Calculated properties

| Compound | Case | Functional | Remark | Result |
|---|---|---|---|---|
| amorphous InGaZnO₄ with one O atom replaced by N | O site originally coordinated by Ga (1.81 Å), Zn (2.00 Å) and In (2.10 Å) | HISS | a learned potential made the glass; not checked against measurements, and a related check on crystals missed; one site in one model | ΔE for filling V_O with ½N₂ (q = 0 → -1, E_F = E_CBM, negative if favorable) 0.17 eV; ΔE for filling V_O with ½N₂ (q = +2 → -1, E_F = E_CBM, negative if favorable) -0.34 eV |
| amorphous SiO₂ with 4.1 OH per 100 Å² of surface | MoO2Cl2 adsorbed on a full inhibitor layer of trimethoxy(propyl)silane (bound by Si(nPr)(OMe)3 + H* → SiC5H13O2* + CH4O; 2.8 per nm²), less one molecule per cell,, 1.45 nm² surface unit cell, gas-phase pressure of 10 Pa | transition-state theory on r²SCAN+rVV10 | not checked against measurements; one patch of a glass that a learned potential made; the slab has a lower form; with estimated vibrations | log10 θ_eq of the intact molecule at 400 °C, neglecting reactions -7.2 |